DFT results

Ga4Zn3Co7 (#146) / PBE / ΔH_f -0.07 eV/atom